[r2SCAN] InNi₆La₁₂ [Im3̄]: elastic constant (C11) = 63.0 GPa, elastic constant (C12) = 30.1 GPa, elastic constant (C44) = 10.6 GPa
[r2SCAN] Zn3TeO6 [C2/c]: elastic constant (C44) = 73.3 GPa, elastic constant (C55) = 43.2 GPa, elastic constant (C66) = 30.7 GPa, elastic constant (C15) = -2.2 GPa, elastic constant (C25) = 16.0 GPa, elastic constant (C35) = -22.0 GPa
[r²SCAN+U] BiMnO₅P [P1̄]: elastic constant (C11) = 111 GPa, elastic constant (C12) = 43.9 GPa, elastic constant (C13) = 45.6 GPa, elastic constant (C22) = 129 GPa, elastic constant (C23) = 44.8 GPa, elastic constant (C33) = 145 GPa
[r2SCAN] Mn2VAl [Fm-3m]: elastic constant (C11) = 170 GPa, elastic constant (C12) = 74.9 GPa, elastic constant (C44) = 117 GPa
[r2SCAN] CuMg4Al9Si9O36 [P2]: elastic constant (C46) = -0.5 GPa
[r2SCAN] ordered W₀.₇₅Mo₀.₂₅ [P2/m]: elastic constant (C11) = 497 GPa, elastic constant (C12) = 217 GPa, elastic constant (C13) = 215 GPa, elastic constant (C22) = 506 GPa, elastic constant (C23) = 205 GPa, elastic constant (C33) = 506 GPa
[r2SCAN] Rb₂Zn(H₂P₂O₇)₂·2H₂O [P1̄]: elastic constant (C24) = 3.3 GPa, elastic constant (C25) = 3.4 GPa, elastic constant (C26) = -3.8 GPa, elastic constant (C34) = 5.4 GPa, elastic constant (C35) = 5.1 GPa, elastic constant (C36) = 1.7 GPa
[r2SCAN] Zn₇Rh₃ [C2/m]: elastic constant (C44) = 84.6 GPa, elastic constant (C55) = 39.5 GPa, elastic constant (C66) = 89.2 GPa, elastic constant (C15) = 14.7 GPa, elastic constant (C25) = -7.9 GPa, elastic constant (C35) = -21.7 GPa
[r2SCAN] SrAuScS3 [P21/m]: elastic constant (C44) = 20.9 GPa, elastic constant (C55) = 16.2 GPa, elastic constant (C66) = 52.6 GPa, elastic constant (C15) = -10.1 GPa, elastic constant (C25) = 2.3 GPa, elastic constant (C35) = -6.3 GPa
[r²SCAN+rVV10] La₃Si₃Cl₂ [C2/m]: elastic constant (C44) = 53.5 GPa, elastic constant (C55) = 36.2 GPa, elastic constant (C66) = 35.1 GPa, elastic constant (C15) = 6.0 GPa, elastic constant (C25) = 3.1 GPa, elastic constant (C35) = -6.2 GPa
[r2SCAN] Y3CS2 [Immm]: elastic constant (C44) = 60.8 GPa, elastic constant (C55) = 95.0 GPa, elastic constant (C66) = 62.3 GPa
[r2SCAN] Mo₄Sm₂O₁₅ [P1̄]: elastic constant (C45) = -0.8 GPa, elastic constant (C46) = -3.2 GPa, elastic constant (C56) = -0.5 GPa